Within GGA-PBEsol, the orthorhombic Hf<sub>4</sub>CN (100) surface (Cmmm, orthorhombic) (15.2 Å thick film) (remark: doubtful: it includes the strain energy of another functional's geometry) is found to have a surface energy γ of 2.7 J m-2.

Within r²SCAN+rVV10, the orthorhombic TiW<sub>2</sub> (100) surface (Fmmm, orthorhombic) (9.5 Å thick film) (remark: doubtful: it includes the strain energy of another functional's geometry) is found to have a surface energy γ of 3.6 J m-2.

Within WC, the B1 potassium fluoride (001) surface (13.5 Å thick film) (remark: doubtful: it includes the strain energy of another functional's geometry) is found to have a surface energy γ of 0.2 J m-2.

Within MEAM (force field), the bcc molybdenum (110) surface (11.1 Å thick film) is found to have a surface energy γ of 2.8 J m-2. Experimentally, Mo (Im-3m) has a mean surface energy of 2.6 J/m².

The (100) surface of TiCuAl4 (P4/nmm) (8.1 Å film) was studied in PET-OMAD-S (machine-learned potential), where its surface energy γ equals 0.7 J m-2.

The (010) surface of Ni2GeSi (Pmc21) (17.2 Å film) was studied in LDA (remark: doubtful: it includes the strain energy of another functional's geometry), where its surface energy γ equals 2.3 J m-2.

Within GGA-PBE, the tetragonal LaSbTe (100) surface (P4/nmm, tetragonal) (6.6 Å thick film) is found to have a surface energy γ of 0.9 J m-2.

The (10-11) surface plane of rhombohedral lithium orthotellurate (Li<sub>6</sub>TeO<sub>6</sub>) (R-3, rhombohedral) (10.0 Å thick film) was studied in GGA-PBE, where its surface energy γ equals 0.5 J m-2.

the rhombohedral NaNCO (11-20) surface (R3m, rhombohedral) (3.5 Å thick film) was studied in LAK (remark: doubtful: it includes the strain energy of another functional's geometry), where its surface energy γ equals 0.3 J m-2.

Within MEAM (force field), the L11 NiCu (10-10) surface (4.3 Å thick film) is found to have a surface energy γ of 1.6 J m-2.

the orthorhombic In<sub>2</sub>AlAs<sub>3</sub> (010) surface (Imm2, orthorhombic) (6.3 Å thick film) was studied in PET-MAD-S 1.6 (machine-learned potential), where its surface energy γ equals 0.7 J m-2.

the rhombohedral PdIr (10-11) surface (R-3m, rhombohedral) (4.7 Å thick film) was studied in r²SCAN (remark: doubtful: it includes the strain energy of another functional's geometry), where its surface energy γ equals 2.1 J m-2.

the rhombohedral ordered AlP<sub>0.5</sub>Sb<sub>0.5</sub> (11-20) surface (R3m, rhombohedral) (4.1 Å thick film) was studied in PET-MAD-S 1.6 (machine-learned potential), where its surface energy γ equals 0.5 J m-2.

the monoclinic MoGeSi (010) surface (P2<sub>1</sub>/m, monoclinic) (6.8 Å thick film) was studied in GGA-PBEsol (remark: doubtful: it includes the strain energy of another functional's geometry), where its surface energy γ equals 2.2 J m-2.

the cubic NiCu<sub>2</sub> (111) surface (Fm-3m, cubic) (9.5 Å thick film) was studied in GGA-PBE, where its surface energy γ equals 1.0 J m-2.

Within r²SCAN, the (11-20) surface plane of hexagonal titania (TiO<sub>2</sub>) (P6<sub>2</sub>22, hexagonal) (9.5 Å thick film) is found to have a surface energy γ of 0.7 J m-2. When TiO2 (rutile, P42/mnm) is measured, the mean surface energy is 2.2 J/m² (anhydrous surface).